PET-OMat-S (machine-learned potential) predicts that Zn2Ge2SbP3 (C2) has a shear modulus (VRH average) of 40.41 GPa, an aggregate Young's modulus Y (VRH) of 99.81 GPa, a highest zone-center phonon frequency of the computed cell of 353.6 1/cm, an excess enthalpy over a mechanical mixture of I-42d ZnGeP2 and I-42d ZnGeSb2 of 37.63 meV atom⁻¹, a ν (Hill average) of 0.235 and a polycrystalline longitudinal sound velocity of 5.077 km s⁻¹. Stillinger-Weber (force field) predicts that Cd3Hg2S4Te (Imm2) has a shear modulus (VRH average) of 28.27 GPa, an aggregate Young's modulus Y (VRH) of 73.08 GPa, a ν (Hill average) of 0.292, a polycrystalline longitudinal sound velocity of 3.934 km s⁻¹, a speed of sound (shear waves, polycrystal) of 2.131 km s⁻¹ and a θD from elastic constants of 237.4 K. MACE-MPA-0+D3(BJ) (machine-learned potential) gives LuO2 (C2/m) a shear modulus (VRH average) of 70.87 GPa, an aggregate Young's modulus Y (VRH) of 187.6 GPa, a ν (Hill average) of 0.324, a polycrystalline longitudinal sound velocity of 5.337 km s⁻¹, a speed of sound (shear waves, polycrystal) of 2.725 km s⁻¹ and a θD from elastic constants of 397.0 K. MACE-MPA-0 (machine-learned potential) predicts that Ca8Pd3Au3Zn2 (Fmm2) has a shear modulus (VRH average) of 20.02 GPa, an aggregate Young's modulus Y (VRH) of 51.85 GPa, a highest zone-center phonon frequency of the computed cell of 171.8 1/cm, an excess enthalpy over a mechanical mixture of Pmm2 Ca4Au3Zn and Pmm2 Ca4Pd3Zn of -5.796 meV atom⁻¹, a ν (Hill average) of 0.295 and a polycrystalline longitudinal sound velocity of 3.512 km s⁻¹. PET-OMAD-S (machine-learned potential) predicts that CuPt7Au (Imm2) has a shear modulus (VRH average) of 56.03 GPa, an aggregate Young's modulus Y (VRH) of 156.1 GPa, a highest zone-center phonon frequency of the computed cell of 185.0 1/cm, an excess enthalpy over a mechanical mixture of Immm Pt8Au and Immm Cu8Au of -37.94 meV atom⁻¹, a ν (Hill average) of 0.393 and a polycrystalline longitudinal sound velocity of 3.961 km s⁻¹. GGA-PBEsol gives Ba2Zr3O8 (C2/m) a shear modulus (VRH average) of 40.89 GPa, an aggregate Young's modulus Y (VRH) of 109.0 GPa, a ν (Hill average) of 0.333, a polycrystalline longitudinal sound velocity of 5.552 km s⁻¹ and a speed of sound (shear waves, polycrystal) of 2.777 km s⁻¹. EAM (force field) gives Ti3MoAlCo (Amm2) a shear modulus (VRH average) of 33.22 GPa, an aggregate Young's modulus Y (VRH) of 90.92 GPa, a highest zone-center phonon frequency of the computed cell of 303.1 1/cm, an excess enthalpy over a mechanical mixture of Cmmm Ti3MoAl2 and Cmmm Ti3MoCo2 of 11.07 meV atom⁻¹, a ν (Hill average) of 0.369 and a polycrystalline longitudinal sound velocity of 5.364 km s⁻¹. PET-MAD-S 1.6 (machine-learned potential) gives SrPdRuGe2 (I-4m2) a shear modulus (VRH average) of 47.82 GPa, an aggregate Young's modulus Y (VRH) of 118.4 GPa, an elastic stiffness coefficient c11 of 157.6 GPa, an elastic stiffness coefficient c12 of 52.79 GPa, an elastic stiffness coefficient c13 of 52.82 GPa and an elastic stiffness coefficient c33 of 81.44 GPa. PET-OMAD-S (machine-learned potential) predicts that IrRh2Pt (P4/mmm) has a shear modulus (VRH average) of 166.6 GPa, an aggregate Young's modulus Y (VRH) of 423.4 GPa, an elastic stiffness coefficient c11 of 570.0 GPa, an elastic stiffness coefficient c12 of 153.6 GPa, an elastic stiffness coefficient c13 of 214.8 GPa and an elastic stiffness coefficient c33 of 470.9 GPa. PET-MAD-S 1.6+D3(BJ) (machine-learned potential) gives Sb6S2Te7 (C2/m) a shear modulus (VRH average) of 16.57 GPa, an aggregate Young's modulus Y (VRH) of 41.37 GPa, a ν (Hill average) of 0.248, a polycrystalline longitudinal sound velocity of 2.867 km s⁻¹, a speed of sound (shear waves, polycrystal) of 1.659 km s⁻¹ and a θD from elastic constants of 174.5 K. MACE-MPA-0 (machine-learned potential) predicts that Mn3CrGa2 (Amm2) has a shear modulus (VRH average) of 82.84 GPa, an aggregate Young's modulus Y (VRH) of 202.2 GPa, a highest zone-center phonon frequency of the computed cell of 256.5 1/cm, an excess enthalpy over a mechanical mixture of I4/mmm Mn2Ga and I4/mmm Cr2Ga of -8.804 meV atom⁻¹, a ν (Hill average) of 0.220 and a polycrystalline longitudinal sound velocity of 5.399 km s⁻¹. GGA-PBEsol predicts that Na2Li2NpO5 (Cm) has a shear modulus (VRH average) of 35.38 GPa, an aggregate Young's modulus Y (VRH) of 89.20 GPa, a highest zone-center phonon frequency of the computed cell of 679.1 1/cm, a maximum atom-resolved spin moment of 0.904 Bohr magnetons, an excess enthalpy over a mechanical mixture of I4/m Na4NpO5 and I4/m Li4NpO5 of 26.97 meV atom⁻¹ and a ν (Hill average) of 0.261.